r2SCAN gives MnP-type IrSi [Pnma] (remark: not checked against measurements; the lattice has imaginary phonons at 295 K in one or more functionals) a share of the Fermi surface area (open sheets) of 52 % and a share of the Fermi surface area (closed hole pockets) of 47 %.

r2SCAN gives Zn<sub>5</sub>Ca [P6/mmm, No. 191] (remark: not checked against measurements) a share of the Fermi surface area (open sheets) of 91 % and a share of the Fermi surface area (closed hole pockets) of 8 %.

r2SCAN predicts that θ-CuGa2 [P4/mmm] (remark: not checked against measurements) has a share of the Fermi surface area (open sheets) of 69 %, a share of the Fermi surface area (closed electron pockets) of 13 % and a share of the Fermi surface area (closed hole pockets) of 18 %.

r2SCAN predicts that tetragonal dimolybdenum nitride (remark: not checked against measurements; the lattice has imaginary phonons at 295 K in one or more functionals) has a share of the Fermi surface area (open sheets) of 55 %, a share of the Fermi surface area (closed electron pockets) of 38 % and a share of the Fermi surface area (closed hole pockets) of 8 %.

r2SCAN predicts that NiAs-type NiBi [P63/mmc] (remark: not checked against measurements) has a share of the Fermi surface area (open sheets) of 61 %, a share of the Fermi surface area (closed hole pockets) of 14 % and a share of the Fermi surface area (closed electron pockets) of 24 %.

r2SCAN gives BeAu<sub>2</sub> [I4/mmm, No. 139] (remark: not checked against measurements) a share of the Fermi surface area (open sheets) of 83 % and a share of the Fermi surface area (closed electron pockets) of 16 %.

r2SCAN predicts that CaCu2Ge2 [I4/mmm] (remark: not checked against measurements) has a share of the Fermi surface area (open sheets) of 87 % and a share of the Fermi surface area (closed hole pockets) of 13 %.

r2SCAN predicts that CsCl-type LuPd [Pm-3m] (remark: not checked against measurements) has a share of the Fermi surface area (open sheets) of 85 % and a share of the Fermi surface area (closed electron pockets) of 15 %.

r2SCAN gives beta-LiAl [Fd-3m] (remark: not checked against measurements) a share of the Fermi surface area (closed hole pockets) of 46 % and a share of the Fermi surface area (closed electron pockets) of 54 %.

r2SCAN gives CrB-type vanadium monoboride (remark: not checked against measurements) a share of the Fermi surface area (open sheets) of 100 %.

r2SCAN gives CsCl-type AuMg (remark: not checked against measurements) a share of the Fermi surface area (open sheets) of 87 %, a share of the Fermi surface area (closed hole pockets) of 6 % and a share of the Fermi surface area (closed electron pockets) of 7 %.

r2SCAN predicts that half-Heusler PdMgSb (remark: not checked against measurements) has a share of the Fermi surface area (open sheets) of 91 % and a share of the Fermi surface area (closed hole pockets) of 9 %.

r2SCAN gives LiPdIn2 [Fm-3m] (remark: not checked against measurements) a share of the Fermi surface area (open sheets) of 91 %, a share of the Fermi surface area (closed hole pockets) of 6 % and a share of the Fermi surface area (closed electron pockets) of 3 %.

r2SCAN predicts that Co<sub>2</sub>YSi<sub>2</sub> [I4/mmm, No. 139] (remark: not checked against measurements) has a share of the Fermi surface area (open sheets) of 65 %, a share of the Fermi surface area (closed hole pockets) of 32 % and a share of the Fermi surface area (closed electron pockets) of 3 %.

r2SCAN predicts that B2 ZnAu (remark: not checked against measurements; the lattice has imaginary phonons at 295 K in one or more functionals) has a share of the Fermi surface area (open sheets) of 88 % and a share of the Fermi surface area (closed hole pockets) of 12 %.

r2SCAN gives Os<sub>2</sub>LuSi<sub>2</sub> [I4/mmm, No. 139] (remark: not checked against measurements) a share of the Fermi surface area (closed hole pockets) of 79 % and a share of the Fermi surface area (open sheets) of 21 %.